Q: What does r²SCAN on r²SCAN+rVV10 geometries give for a C atom (bonded to 3 H and Ga; one of 3 alike) of intact adsorbed GaMe3 on (2×1)-reconstructed Si(100) surface with one Si–OH and one Si–H per dimer, all Si–OH on the same side of the row (adsorbate coverage of 0.85 per nm²)?
A: The atoms-in-molecules (AIM) charge on C in the ground state is -0.40 e, the Bader charge of C with the core hole (hole charge included) is -1.23 e, the change in adsorbate Bader electron population from the ground state to the core-hole state (overestimates electron transfer) is 0.08 and the range (max − min) of C 1s shifts over like atoms in the initial-state approximation is 0.24 eV.

Task: estimate the r2SCAN result for copper in an interstitial position in monoclinic hafnium(IV) oxide (charge -1, atom: Hf with 7 O at 2.09 to 2.31 Å and 1 Cu at 2.54 Å, 2.5 Å from the defect).
Answer: QTAIM atomic charge of Hf in the ground state 2.46 e and defect-induced change in the Bader charge on hafnium -0.20 e

Q: What does ωB97M-V/SMD//B3LYP-D4 give for fluorinated SiO$_2$ Si-F scission by H2O with HF as the assisting species (Si(OSiH$_3$)$_2$(OH)-F cluster, aq.) (3 additional explicit H₂O, etchant at 1 mol L⁻¹, associative reaction path) (remark: this method missed its lab check)?
A: The reactant-complex free energy at 25 °C, referenced to the free reactants is 28.0 kJ mol⁻¹, the first transition-state free energy referenced to the reactants at infinite separation (silicon–oxygen bond formation, 25 °C) is 50.8 kJ mol⁻¹, the relative free energy ΔG of the adduct IM1 at 25 °C (separated reactants taken as zero) is 38.6 kJ mol⁻¹, the Gibbs free energy of the second intermediate (adduct) relative to the separated reactants at 25 °C is 62.7 kJ mol⁻¹, the relative Gibbs energy of TS3 (Si-F scission and H transfer, 25 °C, separated reactants = 0) is 75.7 kJ mol⁻¹ and the free energy of the product complex with respect to the isolated reactants at 25 °C is 36.2 kJ mol⁻¹.

Q: What does transition-state theory on rev-vdW-DF2//r²SCAN+rVV10 give for the reaction [C4H12NSi]* + Mo(MeCp)(CO)2(NO) → [C4H12NSi]Mo(MeCp)(CO)(NO)* + CO (Mo(MeCp)(CO)2(NO) = dicarbonyl(methylcyclopentadienyl)(nitrosyl)molybdenum) at a full inhibitor layer of bis(dimethylamino)dimethylsilane (bound by SiMe2(NMe2)2 + H* → SiC4H12N* + C2H7N; 1.8 per nm²) on amorphous Al2O3 with 7.2 OH per nm² (1.11 nm² cell, gas at 10 Pa) (remark: not checked against measurements; an unconfirmed saddle; one patch of a glass that a learned potential made; the slab has a lower form; with estimated vibrations)?
A: The log₁₀ of the net reaction rate per surface site (s⁻¹) at 150 °C, side reactions ignored is -20.4, the log₁₀ of the net reaction rate per surface site (s⁻¹) at 250 °C, side reactions ignored is -17.1 and the log₁₀ of the net reaction rate per surface site (s⁻¹) at 350 °C, side reactions ignored is -14.7.

Q: What does LAK on r²SCAN geometries give for a Zn atom (neighbours O at 1.86 and 1.89 Å; nearest metal In at 3.01 Å; 1.89 Å from the defect) at an O vacancy (charge +1; the missing O was bonded to 1 In and 3 Zn; nearest metals Zn at 1.9 Å, Zn at 2.5 Å, In at 2.5 Å, Zn at 2.7 Å and Zn at 3.0 Å) in amorphous In-Zn oxide (In:Zn = 1:2) (remark: not checked against measurements; a learned potential made the glass; the isotropic part lacks core polarization; this form is never the stable one in HSE06)?
A: The ⁶⁷Zn isotropic hf coupling is 252 MHz, the principal value of A(⁶⁷Zn) with the smallest magnitude is 241 MHz, the ⁶⁷Zn hyperfine tensor eigenvalue of second-largest magnitude is 246 MHz and the zinc-67 principal hyperfine parameter A of largest magnitude is 267 MHz.

Q: What does harmonic transition-state theory on rev-vdW-DF2 give for the reaction Al(hfac)(CH3)2* → Al(CH3)2* + hfac* on Rh(111) (hfac: hexafluoroacetylacetonate) (remark: this method missed its lab check on barriers; a bond is so stretched that an adsorbate may be little more than its pieces; DFT didn't follow the whole path)?
A: The decadic logarithm of the forward rate coefficient in s⁻¹ at 200 °C is 2.6, the decadic logarithm of the forward rate coefficient in s⁻¹ at 300 °C is 4.6 and the decadic logarithm of the forward rate coefficient in s⁻¹ at 400 °C is 6.0.

Task: estimate the RPBE//r²SCAN+rVV10 result for the reaction O-H* + O-Hf(NMe2)3* → (O)2Hf(NMe2)2* + HNMe2 (later ligand exchange; following O-H* + Hf(NMe2)4 → O-Hf(NMe2)3* + HNMe2; the grafted Hf is bonded to one O and one OH of the surface) on amorphous Ta$_2$O$_5$ with 4.7 OH groups per square nanometer (in-plane supercell area 1.27 nm²) (remark: not checked against measurements; one patch of a glass that a learned potential made; the initial surface has a lower form).
Answer: energy of reaction to the separated products 0.60 eV, ΔE$_r$ at the best site identified, products at infinite separation -1.11 eV and E$_{rxn}$, adsorbed final state, no desorption -0.24 eV

Task: estimate the CCSD(T)//ωB97X-D3(BJ) result for the RhH + O⁻ channel of DEA to gaseous Rh(O)H (remark: not checked against measurements; some of this molecule's thresholds have a large triples correction).
Answer: thermochemical threshold at 0 K 2.43 eV

Q: What does r2SCAN give for Re$_2$C (space group P6$_3$/mmc) (remark: not checked against measurements)?
A: The aa component of the squared intraband plasma frequency, (ħω_p,aa)² is 26.0 eV² and the square of the intraband plasma energy along the c axis is 63.2 eV².

Q: What does ωB97M-V/SMD//B3LYP-D4 give for the aqueous cleavage of the Ga-O bond of Ga(OH)2(H2O)-OSn(OH)3 (a cluster model of an oxide of In, Ga, Zn or Sn, such as IGZO or ITO) by HCl (3 further explicit waters, etchant at 1 mol/L, its parts already together, a path on which the metal first binds the new group) (remark: this method missed its lab check; the vibrations don't confirm a saddle; includes the metal's uptake of water; the metal may hold too few waters; forms with a further bridge, which can be much lower, were left out)?
A: The electronic energy change from the isolated reactants to transition state 2 (Ga-O bond dissociation) is -150.8 kJ mol⁻¹.

Task: estimate the HSE06 on r²SCAN geometries result for an O atom (bonded to 1 In and 3 Zn; 3.98 Å from the defect) at an O vacancy (charge +2; the missing O was bonded to 2 In and 2 Zn; nearest metals Zn at 2.2 Å, In at 2.3 Å, In at 2.4 Å, Zn at 2.5 Å and Zn at 3.4 Å) in non-crystalline InGaZnO$_4$ (remark: such values missed their lab check; a learned potential made the glass).
Answer: electric quadrupole coupling constant C_Q of the O-17 nucleus 3.51 MHz

Task: estimate the r2SCAN result for YNiGe (space group Pnma) (r2SCAN structure, axes b < a < c).
Answer: Fermi velocity averaged over the Fermi surface 4.21 ×10⁵ m/s

Q: What does rev-vdW-DF2 give for AlCl2F* dissociation to AlCl2* + F* on the RhAl(110) surface exposing both Al and Rh (remark: this method missed its lab check)?
A: The activation energy (E$_a$) relative to the adsorbed reactant state is 0.76 eV and the apparent activation barrier, referenced to the gas-phase reactant is -1.29 eV.

Task: estimate the transition-state theory on r²SCAN+rVV10 result for tetrakis(dimethylamido)hafnium adsorbed on a full inhibitor layer of acetylacetone (enol) (bound by Hacac → C5H7O2* + ½ H2; 3.4 per nm²) on clean (100) surface of TiN (in-plane cell area 1.78 nm²) (remark: not checked against measurements; its electronic state is in doubt; with estimated vibrations).
Answer: log10(k$_{des}$/s⁻¹) for molecular desorption at 150 °C 12.0

Q: What does transition-state theory on r²SCAN+rVV10 give for Mo(CO)6 adsorbed on a full inhibitor layer of trimethoxy(propyl)silane (bound by Si(nPr)(OMe)3 + H* → SiC5H13O2* + CH4O; 2.8 per nm²) on amorphous SiO$_2$ surface bearing 4.1 OH groups per nm² (surface cell area 1.45 nm², p = 10 Pa) (remark: not checked against measurements; one patch of a glass that a learned potential made; the slab has a lower form; with estimated vibrations)?
A: The log10 of the equilibrium fractional coverage by the intact molecule at 250 °C, ignoring reactions is -8.8.

Q: What does r²SCAN+rVV10 give for the reaction Si-N + HF → Si-F + H-N of one molecule with one Si-N bond in amorphous SiBCN with 8% H (modelled as Si28B24N54C8H10) (at one 1.74 Å bond picked as typical, with the attacked Si bonded to 4 N, and the leaving N to 1 B and 2 Si at angles of 116° and 121° to the bond, with the molecule beside it, before it reacts) (remark: the glass is a bond-switching model; other bonds change too)?
A: The internuclear distance r between the attacked silicon and the leaving nitrogen is 1.76 Å, the Si–F_mol distance at the attacked Si is 2.48 Å, the interatomic distance between the reacting molecule's F and the migrating H is 1.01 Å and the leaving N–transferred H separation is 2.63 Å.

Task: estimate the rev-vdW-DF2 result for solid Zr(C13H14)Br2 (C13H14 has SMILES CC(C)(c1ccc[cH-]1)c1ccc[cH-]1) (molecular crystal, space group P21/m, Z = 2 in the primitive cell) (remark: this method missed its lab check on differences between like compounds).
Answer: ZPE(gas) − ZPE(crystal) -1.3 kJ mol⁻¹

Task: estimate the a collision-limit estimate on ωB97M-V//PBE0-D3(BJ) result for the gas-phase reaction Ta(OMe)5 → Ta(OMe)4 + OMe (remark: not checked against measurements).
Answer: upper-bound log10 k(p→∞) at 200 °C, with k in s⁻¹ -26.8, upper-bound log10 k(p→∞) at 300 °C, with k in s⁻¹ -18.8 and upper-bound log10 k(p→∞) at 400 °C, with k in s⁻¹ -13.2

Q: What does ωB97M-V//ωB97X-D3(BJ) give for the gas-phase dissociative electron attachment e⁻ + Ge(iPr)Cl3 → GeCl3 + iPr⁻ (remark: not checked against measurements)?
A: The thermochemical threshold at 0 K is 3.43 eV.

Q: What does transition-state theory on r²SCAN+rVV10 (no better than guessing on published processes) give for the initial uptake of (ethylcyclopentadienyl)(pyrrolyl)ruthenium with no inhibitor on uncovered Ru(0001) compared with hydroxyl-covered monoclinic ZrO$_2$($\bar{1}$11), bridging OH density 4.5 nm⁻² (under 10 Pa of precursor) (remark: this method missed its lab check on sticking probabilities; first steps on ideal surfaces, not a film's selectivity; the limits are for a further step that takes 1 s or no time; this approach missed its lab check on selectivity; uptake on Ru(0001) may be too high; uptake on ZrO2 is rough)?
A: The lower limit of log10 r$_{uptake}$(Ru(0001)) − log10 r$_{uptake}$(ZrO$_2$) at 150 °C is 0.0, the lower limit of log10 r$_{uptake}$(Ru(0001)) − log10 r$_{uptake}$(ZrO$_2$) at 250 °C is 0.0, the upper estimate of log10 of the uptake rate on Ru(0001) relative to ZrO$_2$ at 150 °C is 3.9 and the upper estimate of log10 of the uptake rate on Ru(0001) relative to ZrO$_2$ at 250 °C is 4.0.

Q: What does HSE06 give for phosphorus replacing indium in bixbyite diindium trioxide (Wyckoff position 24d, 6 O neighbors, mean distance 2.19 Å, chemical potentials referenced to the elemental phases (Δμ$_i$ = 0)) (remark: not checked against measurements)?
A: The defect formation energy E^f for a mid-gap Fermi level is -2.82 eV, the q minimizing the formation energy E$_f$(q) at E$_F$ = E$_g$/2 above the VBM is 2 e and the charge-state +2 formation energy (E$_F$ at the VB maximum) is -5.43 eV.

Q: What does harmonic transition-state theory on optB88-vdW//rev-vdW-DF2 give for the reaction Mo(CH3NCH2)(N(CH3)2)3* → Mo(N(CH3)2)3* + CH3NCH2* on Si-terminated tetragonal MoSi2(112) (remark: the same calculation in rev-vdW-DF2 missed its lab check on barriers; the saddle has no imaginary mode on a rigid slab; the surface itself rearranges)?
A: The decadic logarithm of the forward rate coefficient in s⁻¹ at 200 °C is 5.3, the decadic logarithm of the forward rate coefficient in s⁻¹ at 300 °C is 6.5, the decadic logarithm of the forward rate coefficient in s⁻¹ at 400 °C is 7.3 and the log10(k$_{rev}$/s⁻¹) at 300 °C, per site at unit coverages is -7.9.

Task: estimate the PBE0-D3(BJ) on r²SCAN+rVV10 geometries result for the reaction Ge-O + HF → Ge-F + H-O of one molecule with one Ge-O bond in glassy GeO$_2$ (attack at the Ge of one GeO4 unit, 1.75 Å bond taken as typical, leaving O shared by 2 Ge with a bridging angle of 132°) (remark: a learned potential made the glass; the attacked bond doesn't fully break).
Answer: computed gamma-point energy gap of the simulation cell at the TS geometry 5.69 eV and computed zone-centre energy gap of the cell at the product geometry 5.71 eV

Q: What does HSE06 give for interstitial Zr in monoclinic ZrO2 (space group P21/c) (in its lowest form at each charge) (remark: the supercell may bias an open shell's anisotropy; not checked against measurements)?
A: The thermodynamic transition level ε(+3/+2) relative to the valence band maximum at a hydrostatic volumetric strain of -1.5% is 3.601 eV, the thermodynamic transition level ε(+3/+2) relative to the valence band maximum at a hydrostatic volumetric strain of +1.5% is 3.730 eV, the Fermi level above E$_V$ at which the stable charge state changes between +3 and +2, with -2% biaxial strain in the (001) plane is 3.641 eV, the Fermi level above E$_V$ at which the stable charge state changes between +3 and +2, with +2% biaxial strain in the (001) plane is 3.756 eV, the ε(+3/+2) − E$_{VBM}$ under [100] uniaxial stress at -1% strain is 3.636 eV and the ε(+3/+2) − E$_{VBM}$ under [100] uniaxial stress at +1% strain is 3.670 eV.

Task: estimate the r²SCAN-D4//ωB97X-D3(BJ) result for gaseous CF3CHO (name: trifluoroacetaldehyde).
Answer: adiabatic ionization energy (AIE) 10.70 eV

Q: What does PBEsol on rescaled r²SCAN geometries give for one carbon atom captured by a single vacancy in elemental tantalum (space group Im$\bar{3}$m) (carbon with 6 Ta in its first coordination shell) (remark: not checked against measurements)?
A: The interstitial C–vacancy binding energy without zero-point correction (positive = attractive) is 0.47 eV and the vacancy trap binding energy for the carbon interstitial (attraction positive, r2SCAN ZPVE included) is 0.48 eV.

Q: What does r2SCAN give for yttrium replacing silicon in beta-trisilicon tetranitride (total magnetic moment 1 μB for q = -2 and 0 μB for q = -3, metastable configuration at q = -2) (remark: one charge is never the lowest (negative U); such barriers missed their lab check, and real ones can be far lower)?
A: The classical electron capture barrier at charge -2 from the configuration coordinate diagram is 0.28 eV, the activation barrier for capture of an electron at charge -2, Marcus model is 0.20 eV and the Marcus barrier for hole capture in charge state -3 is 1.02 eV.

Task: estimate the r²SCAN-D4//PBE0-D3(BJ) result for the gas-phase reaction Ir(Me-amd)(cod) + NH3 → Ir(NH2)(cod) + HMe-amd (Me-amd: N,N'-dimethylacetamidinato, cod: 1,5-cyclooctadiene) (remark: not checked against measurements; a species has a lower, rearranged form).
Answer: molar enthalpy of reaction, Δ_rH_m, at 298 K 149.1 kJ mol⁻¹

Task: estimate the r²SCAN on r²SCAN+rVV10 geometries result for a C atom (bonded to 3 H and C; one of 4 alike) of gaseous tetrakis(ethylmethylamido)tin (Sn(NEtMe)4) (single molecule in vacuum).
Answer: atoms-in-molecules (AIM) charge on C in the ground state 0.05 e, Bader charge of C with the core hole (hole charge included) -1.11 e and range (max − min) of C 1s shifts over like atoms in the initial-state approximation 0.31 eV

Task: estimate the transition-state theory on rev-vdW-DF2//r²SCAN+rVV10 result for the reaction [C2H3O2]* + Ru(EtCp)(dmpd) → dmpd* + [C2H3O2]Ru(EtCp)* (Ru(EtCp)(dmpd) = (2,4-dimethylpentadienyl)(ethylcyclopentadienyl)ruthenium) at a full inhibitor layer of acetic acid (bound by AcOH → C2H3O2* + ½ H2; 7.6 per nm²) on Ru (0001), bare (surface cell area 1.57 nm², p = 10 Pa) (remark: not checked against measurements; a surface atom is drawn up, over an unknown barrier; from a constrained structure, not a true saddle; its electronic state is in doubt; the final products' energy is unknown; with estimated vibrations).
Answer: log₁₀ of the net reaction rate per surface site (s⁻¹) at 150 °C, side reactions ignored -96.8, log₁₀ of the net reaction rate per surface site (s⁻¹) at 250 °C, side reactions ignored -78.5 and log₁₀ of the net reaction rate per surface site (s⁻¹) at 350 °C, side reactions ignored -66.1

Q: What does r2SCAN give for the Ti-C pair (Ti on Ir's site and interstitial C) in Ir (space group Fm-3m) (108-site supercell, 3.39 Å apart, sharing 3 host neighbours, C beside 6 Ir)?
A: The V$_{rel}$(pair) − ΣV_rel(isolated defects) is 0.0 Å^3, the largest shift in position of any host atom is 0.11 Å, the Ti Bader charge is 1.58 e, the shortest Ti-Ir interatomic distance is 2.68 Å, the displacement of Ti from the ideal lattice site is 0.05 Å and the C Bader charge is -0.61 e.

Task: estimate the ωB97M-V//ωB97X-D3(BJ) result for the formation of the SbH⁺/H⁻ ion pair in electron collisions with free SbH$_2$ molecules (remark: not checked against measurements).
Answer: thermochemical threshold at 0 K 10.44 eV